Computed values

Compound, Symmetry, Case, Theory, Result
orthorhombic Co9Cu, Amm2, -, PET-OMat-S (machine-learned potential), V/N 11 A^3/atom
MnFeP2O6, -, free-standing 2D crystal, HSE06 hybrid DFT, calculated band gap 0.0 eV
orthorhombic PdNiGe2, Pmn2_1, -1% [001] uniaxial strain, r2SCAN meta-GGA, "electronic DOS in a window of about ±0.2 eV centered on the Fermi energy 0.294 states/eV per atom; E(ε) − E(0) 0.587 meV per atom; uniaxial stress (+ tensile, − compressive) -1.165 GPa"
K2NiF4-type Sr2ZrO4, -, biaxially strained by -4.5% in the (001) plane, DFT (PBEsol), V/N 14 A^3/atom
orthorhombic TaVS5, Pmm2, -, DFT-LDA, electronic DOS in a window of about ±0.4 eV centered on the Fermi energy 0.641 states/eV per atom; spin polarization P close to the Fermi level 7.07 %; largest single-site spin moment (m_max) 0.392 μB
tetragonal CdO (cadmium monoxide), P4_2/mnm, -, PBE+D3(BJ), lowest optical phonon frequency at Γ (imaginary shown as negative) 18.71 cm⁻¹
orthorhombic CsGdF4, Pnma, -, PBE+U, magnetization M 1.2 μB per atom
trigonal CaMg2Bi2, P-3m1, biaxially strained by +1% in the (0001) plane, PET-OMAD-S (machine-learned potential), E(ε) − E(0) 1.405 meV per atom; direction-averaged in-plane stress σip (positive for tension) 0.759 GPa